GGA-PBEsol gives a neutral S vacancy (site 1 of 6) in Zn4S3Se (Cm) (32-atom cell, from the pure elements) a defect formation enthalpy ΔHf of 3.74 eV.
HSE predicts that a neutral iron-on-cobalt antisite defect in GaCoFeTi (F-43m, #216) (32-atom cell, from the pure elements) (remark: doubtful: it includes the strain energy of another functional's geometry) has a defect formation enthalpy ΔHf of 1.37 eV.